Simulation summary

Formula & Space group & System & Theory & Result \\
\hline
tetragonal EuMgGa$_{3}$ & I$\bar{4}$m2, no. 119 & Eu-151 Mossbauer data & DFT (r2SCAN) & isomer shift at Eu nuclei (EuF$_{3}$ standard) -9.8 mm/s; quadrupolar coupling constant at the Eu nucleus 8.49 mm/s; zz component of the Eu electric-field-gradient tensor in its principal axis system 6.76 ×10²¹ V/m²; electric field gradient asymmetry η at the europium nucleus 0.00 \\
triclinic CsSnS$_{3}$ & P$\bar{1}$, no. 2 & - & r²SCAN+rVV10 shifted to the HSE06 gap & index of refraction at 4° to the b-axis for a wavelength of 589 nm 2.14; refractive index for 589 nm light polarised at an angle of 21° to the a-axis 2.37; 589 nm refractive index for polarization 43° off the c-axis 2.46 \\
Mn2Ga3 & P4/m & - & DFT (r2SCAN) & V/N 14.4 Å3/atom \\
rhombohedral K$_{2}$MnSnI$_{6}$ & R$\bar{3}$, no. 148 & - & r²SCAN+U+rVV10 shifted to the HSE06 gap & long-wavelength refractive index 2.21; ion-clamped dielectric constant 4.87; optical constant n at 589 nm 2.40; Δn (long-wavelength limit) 0.028; optical birefringence at 589 nm 0.033; E$_{onset}$ (direct absorption, α = 1/μm) 2.82 eV \\
triclinic Ni(AsF$_{6}$)$_{2}$ & P$\bar{1}$, no. 2 & - & r²SCAN+U+rVV10 & V/N 11.6 Å3/atom \\
cubic Cs$_{2}$HgPo & Fm$\bar{3}$m, no. 225 & - & r²SCAN+rVV10 shifted to the HSE06 gap & long-wavelength refractive index 2.49; ion-clamped dielectric constant 6.18; optical constant n at 589 nm 3.07; E$_{onset}$ (direct absorption, α = 1/μm) 2.47 eV; calculated excess of the optical onset over the energy gap 0.25 eV; E$_{onset}$ (direct absorption, α = 10/μm) 2.47 eV \\
hexagonal Mg$_{3}$Ir$_{2}$PtIn$_{3}$ & P$\bar{6}$2m, no. 189 & - & DFT (r2SCAN) & real part of the relative permittivity at 633 nm -3.6; dielectric loss factor ε″ at 633 nm wavelength 11 \\
Sc3Mg13 & Amm2 & - & DFT (r2SCAN) & D(E$_{F}$) 0.66 per eV per atom \\